Computed values

Ag2CO3 (P21/m), Ir substituting for Ag, 1 in 12 | DFT (r2SCAN) | a-axis lattice constant: 3.188 Å | unit cell dimension b: 9.717 Å | lattice parameter c: 5.001 Å | average of the 3 shortest interatomic distances from the doping site: 2.073 Å | relative change in volume per atom: 1.647 %
Sn2Si3 (Cm), In substituting for Sn (site 1 of 4), 1 in 12 | DFT (r2SCAN) | a-axis lattice constant: 13.90 Å | unit cell dimension b: 4.082 Å | lattice parameter c: 10.27 Å | average of the 4 shortest interatomic distances from the doping site: 2.585 Å | relative change in volume per atom: -0.191 %
Y2Cu3Zn4Al (P-4m2), Ga on the Al site (Ga(Al)), site fraction 1/4 | DFT (r2SCAN) | a-axis lattice constant: 3.982 Å | lattice parameter c: 10.71 Å | average of the 8 shortest interatomic distances from the doping site: 2.669 Å | relative change in volume per atom: 0.004 %
SrCa2LaRu (P4/mmm) | DFT (r2SCAN) | a-axis lattice constant: 5.895 Å | lattice parameter c: 5.214 Å
Mg2HfPd9 (P4/mmm) | DFT (r2SCAN) | a-axis lattice constant: 3.954 Å | lattice parameter c: 11.84 Å
Li2MgI4 (Cmmm), Se on the I site (Se(I)) (5-fold site), site fraction 1/16 | hybrid DFT (HSE06) | a-axis lattice constant: 8.490 Å | unit cell dimension b: 12.08 Å | lattice parameter c: 4.182 Å | average of the 5 shortest interatomic distances from the doping site: 2.784 Å | relative change in volume per atom: -0.772 %
KYGeS4 (P21), Se on the S site (Se(S)) (site 3 of 4), site fraction 1/16 | hybrid DFT (HSE06) | a-axis lattice constant: 6.535 Å | unit cell dimension b: 6.721 Å | lattice parameter c: 8.744 Å | mean distance between the dopant and the closest atom: 2.339 Å | relative change in volume per atom: 1.081 %
MnNi6Ga (P4/mmm) | DFT (r2SCAN) | a-axis lattice constant: 3.555 Å | lattice parameter c: 7.040 Å
scandium dioxide (C2/m), Zr on the Sc site (Zr(Sc)), site fraction 1/8 | DFT (r2SCAN) | a-axis lattice constant: 6.675 Å | unit cell dimension b: 3.383 Å | lattice parameter c: 5.732 Å | average of the 7 shortest interatomic distances from the doping site: 2.149 Å | relative change in volume per atom: 1.679 %
SrPd12 (Immm), Ag substituting for Pd (site 2 of 3), 1 in 24 | DFT (r2SCAN) | a-axis lattice constant: 5.234 Å | unit cell dimension b: 9.108 Å | lattice parameter c: 9.129 Å | average of the 14 shortest interatomic distances from the doping site: 2.972 Å | relative change in volume per atom: 0.510 %
Hf2SnS3Se3 (P3m1), Pb on the Sn site (Pb(Sn)), site fraction 1/4 | r²SCAN+D3(BJ) | a-axis lattice constant: 3.714 Å | lattice parameter c: 18.20 Å | average of the 6 shortest interatomic distances from the doping site: 2.673 Å | relative change in volume per atom: 0.758 %
ScSe2 (C2/m) | hybrid DFT (HSE06) | a-axis lattice constant: 14.31 Å | unit cell dimension b: 3.882 Å | lattice parameter c: 5.373 Å | density ρ: 4.586 g/cm³ | mean distance to the closest neighbouring atom: 2.578 Å | conventional-cell β: 100.1 °